First-principles data

Crystal, Space group, Case, Method, Remark, Result
PtGaSi, No. 129, -, r2SCAN, -, atomic volume 16.6 Å^3/atom
Cu4CrTiO6, Cm, -, r2SCAN+U, the magnetic order is undecided, magnetic moment per atom 0.17 μB per atom
ScTaGe, No. 139, -, r2SCAN, -, atomic volume 18.9 Å^3/atom
MoMn2GeC, No. 63, "double counting: fixed, bands: r2scan, kelvin: 600", "r2SCAN+DMFT at 600 K with a fixed double counting, paramagnetic", -, DMFT spectral gap in the paramagnetic state 0.0 eV; local magnetic moment at long times in dynamical mean-field theory 2.15 μ_B; DMFT local moment μ_loc (instantaneous) 2.76 μ_B
CuMoTe2S6, No. 29, -, r2SCAN+rVV10, -, atomic volume 21.1 Å^3/atom
LaCoInO5, No. 148, -, r2SCAN+U, the magnetic order is undecided, magnetic moment per atom 0.12 μB per atom
Cu4OI2, No. 68, -, r2SCAN+rVV10, -, E_f -0.17 eV per atom
AgBiRuO4, No. 2, -, r2SCAN+rVV10, -, maximum magnetic moment on an individual atom 1.33 μ_B; net magnetization 0.02 T; modulus of the electron spin polarization P(E_F) 5 %; E(lowest non-FM order) − E(FM) -137 meV per magnetic atom
V12Fe5B2, No. 65, -, PBEsol, -, density 7.08 g cm⁻³; E_compound − E_competing phases 50 meV atom⁻¹; density of states at the Fermi energy 0.86 per eV per atom
Mn3RuGaSb5, No. 65, -, r2SCAN+rVV10, -, atomic volume 22.0 Å^3/atom
Al5As4P, C2, -, r2SCAN+rVV10, -, atomic volume 22.2 Å^3/atom
GeMoO4, Cc, -, r2SCAN, -, magnetic moment per atom 0.00 μB per atom